When monoclinic yttrium oxytungstate is calculated with an optimally tuned hybrid (PBE-based, with a spin-orbit correction), the calculated excess of the least direct gap over the band gap, by the optimally tuned hybrid is 0.00 eV.